Simulation summary

r²SCAN run on amorphous Ga-Zn-O with Ga:Zn = 1:5, O atom (bonded to 1 Ga and 3 Zn; 2.80 Å from the defect) at an O vacancy (charge +2; the missing O was bonded to 1 Ga and 3 Zn; nearest metals Zn at 2.1 Å, Zn at 2.2 Å, Zn at 2.3 Å, Ga at 2.4 Å and Zn at 3.5 Å) (remark: not checked against measurements; a learned potential made the glass; includes a lasting rearrangement of the glass; without the cell's charged background, about 0.2 eV higher per unit of positive charge; with the core hole its sign may differ) finished: initial-state O 1s core-level binding energy shift relative to the O average in the defect-free film = 0.87 eV, ΔEB(O 1s, initial state) with respect to the same site in the defect-free cell = 0.61 eV
r2SCAN + a Boltzmann size-effect model run on D022 vanadium trialuminide, D0_22 structure, (001) single crystal, transport along [100], fully diffuse surface scattering (p = 0) (remark: not checked against measurements; its bulk resistivity comes from a calculation that missed its lab check) finished: resistivity at 295 K for a film thickness of 5 nm = 143 μΩ·cm, resistivity at 295 K for a film thickness of 10 nm = 97.8 μΩ·cm, resistivity at 295 K for a film thickness of 20 nm = 71.4 μΩ·cm
r2SCAN + Boltzmann transport with a constant mean free path run on rhombohedral LaRh₃ (R-3m), r2SCAN-optimized geometry (remark: this method missed its lab check; the bands' parts of the mean Hall coefficient nearly cancel, so unequal scattering could change even its sign) finished: low-field Hall coefficient R0 for H ∥ a at T = 295 K = 0.257 ×10⁻¹⁰ m³/C, low-field ordinary RH (295 K, H ∥ c) = 0.838 ×10⁻¹⁰ m³/C, direction-averaged ordinary low-field Hall coefficient RH at 295 K (negative for electrons) = 0.450 ×10⁻¹⁰ m³/C
rev-vdW-DF2 run on cyclo[C(C(CH2)(CH3))CHCHC(CH3)CHCH] adsorbed on Ru(10-11) finished: ZPE change on adsorption = -0.07 eV, q_Bader(ads) = -0.61 e, ΔWF on adsorption, 1.59 nm² per adsorbate = -0.87 eV, ω_max of the adsorbate (harmonic) = 3062 1/cm
GGA-PBEsol run on layered hexagonal (held flat) AlN with Mg on 12.5% of the cation sites and Sn on 12.5% of the cation sites, stress-free, one quasi-random Al36Mg6Sn6N48 cell (remark: not checked against measurements) finished: energy relative to the wurtzite-type (B4) structure = 187.3 meV per formula unit
r²SCAN run on Σ29 (520)[001] symmetric tilt grain boundary in fluorite NiSi2 (remark: not checked against measurements; a lower structure may exist; may depend on the cell's size) finished: work of separation = 2.04 J/m^2
ωB97X-D3(BJ) run on product-side complex on the gas-phase silylation pathway from Al(CH₃)₂Cl + SiHCl₃ to Al(SiCl₃)(CH₃)₂ + HCl, singlet spin state finished: interatomic distance R(Al-Cl) for the bond cleaved during the reaction = 2.54 Å, Al-Cl MBO (bond broken on reaction) = 0.37, interatomic distance R(H-Si) for the bond cleaved during the reaction = 2.90 Å, H-Si MBO (bond broken on reaction) = 0.00, Al-Si internuclear distance for the bond formed in going from reactants to products = 2.46 Å, MBO(Al–Si) for the bond formed during the reaction = 0.74
transition-state theory on optB88-vdW//r2SCAN+rVV10 run on amorphous Si3N4 with 4.3 NH2 and 4.3 NH per nm², reaction Ru(dmbd)(CO)3 → Ru(dmbd)(CO)2* + CO (Ru(dmbd)(CO)3 = tricarbonyl(2,3-dimethylbutadiene)ruthenium) at a full inhibitor layer of acetic acid (bound by AcOH + NH2* → C2H3O2* + NH3; 4.3 per nm²), less one molecule per cell,, 1.16 nm² cell, gas at 10 Pa (remark: not checked against measurements; an unconfirmed saddle; its edge-sharing tetrahedra may be unusually reactive; one patch of a glass that a learned potential made; the slab has a lower form; with estimated vibrations) finished: activation energy of the reaction from the adsorbed state, from the local Arrhenius slope at 250 °C = 1.89 eV, log10 of the rate constant from the adsorbed state in s⁻¹ at 250 °C = -4.1, log10 kr (reverse reaction, kr in s⁻¹) at 250 °C = 6.0, decadic logarithm of the reaction probability per incident molecule at 250 °C = -14.4
r2SCAN+rVV10 run on wurtzite GaN doped with 33.3% In on the cation sites, (0001) film biaxially strained by +1%, one Ga₃₂In₁₆N₄₈ SQS, P reversal in 48 f.u., lowest path found, path unconstrained (remark: not checked against measurements) finished: polarisation switching barrier = 104.6 meV per formula unit
ωB97X-D3(BJ) run on gaseous SnMe2(OMe)⁺, singlet, cation of: methoxodimethyltin finished: q_Hirshfeld(Sn) = 0.90 e, charge per CH3 ligand (Hirshfeld) = 0.10 e, Hirshfeld charge of the OMe group = -0.09 e
HSE06 on r2SCAN+rVV10 geometries run on TiO₂ (anatase, 8 f.u.) with 2 of the Ti sites occupied by Al and 1 of the O sites vacant, SG P-1, 1 SQS cell, unstressed (remark: not checked against measurements; the anatase cell is partly reconstructed) finished: theoretical bandgap = 4.4 eV
ωB97M-V/C-PCM//B3LYP-D4 run on aqueous oxidation of the Si-H bond of Si(OSiH3)3-H (a cluster model of silicon's native oxide) by H2O2 with HCl, 3 extra waters included explicitly, relative to the preassociated etchant at 1 M, multistep oxidation path (remark: this method missed its lab check) finished: activation free energy at 25 °C (largest rise from the reactants or any earlier minimum) = 128.6 kJ mol⁻¹, log10(k_Eyring/s⁻¹) per bond at 25 °C with 1 mol/L pre-associated etchant = -9.7